First-principles data

compound & symmetry & system & method & remark & result \\
\hline
PtCs$_{3}$ & P6$_{3}$/mcm, no. 193 & - & r2SCAN+D3 & - & net spin moment 0.00 μB/atom \\
Sc4Zr2Ti3Al19 & Pmmm & - & r2SCAN meta-GGA & the magnetic order is undecided & maximum on-site magnetic moment 0.51 μ_B; magnetization 0.02 T; abs((N_↑ − N_↓)/(N_↑ + N_↓)) at E$_{F}$ 5 %; energy gain of the FM state over the most stable alternative spin configuration -6 meV per magnetic atom \\
CoTa2F12·2H2O & P-1 & - & r2SCAN+rVV10 & - & elongation ratio of the Wulff shape 1.24; flatness of the equilibrium crystal habit 1.65; surface area fraction of the dominant form on the equilibrium crystal shape 39 %; weighted surface energy γ̄ (Wulff shape) 0.21 J/m²; formation energy at a particle size of 5 nm -2.635 eV atom⁻¹; sphericity of the Wulff shape 0.85 \\
Sn$_{2}$Al$_{3}$Rh$_{4}$ & I4/mmm, no. 139 & - & r2SCAN meta-GGA & - & formation energy -0.80 eV atom⁻¹ \\
GeTaO$_{4}$F & P4/n, no. 85 & - & HSE06 hybrid DFT & - & calculated minimum direct band gap 6.19 eV; density 5.76 g/cm3; energy above the convex hull of competing phases 110 meV atom⁻¹ \\
Ba4SiTe2 & I-42d & - & r2SCAN meta-GGA & - & modulus of rigidity (G) 16 GPa; modulus of elasticity 41 GPa \\
WLi$_{6}$N$_{4}$ & P4$_{2}$/nmc, no. 137 & (101) slab & r2SCAN meta-GGA & - & surface energy 0.95 J/m² \\
CuGaSiTe4 & I-4 & - & r2SCAN+rVV10 & - & formation energy -0.22 eV atom⁻¹ \\
MgAl4As4Te & P21 & - & r2SCAN meta-GGA & - & formation energy -0.65 eV atom⁻¹ \\
RbAlTi3O8 & Cm & - & HSE06 hybrid DFT & - & calculated band-gap energy 4.25 eV \\
Os$_{5}$TaTi$_{3}$Ge & P2$_{1}$/m, no. 11 & (30-1) slab & r2SCAN meta-GGA & - & electron work function 4.69 eV \\
Fe$_{4}$Na$_{3}$O$_{8}$ & P-1, no. 2 & - & r2SCAN+U+rVV10 & - & density 4.18 g/cm3 \\
MoLa$_{6}$Sb$_{2}$ & P-62m, no. 189 & (10-10) slab & r2SCAN meta-GGA & - & electron work function 2.85 eV \\
Mn$_{3}$Sb & P6$_{3}$/mmc, no. 194 & - & r2SCAN meta-GGA & - & density 7.20 g/cm3; energy above the convex hull of competing phases 101 meV atom⁻¹; cohesive energy of the solid 3.09 eV atom⁻¹; density of states at the Fermi energy 0.69 per eV per atom \\
WTl$_{2}$O$_{4}$ & P-3m1, no. 164 & (11-22) slab & r2SCAN meta-GGA & perhaps lowered by a distortion & surface energy 0.18 J/m² \\
Ti$_{3}$Mg$_{2}$O$_{8}$ & P6$_{3}$mc, no. 186 & - & a fit to the RPA's screening (on r2SCAN's bands) & - & inverse screening length 1.40 Å⁻¹ \\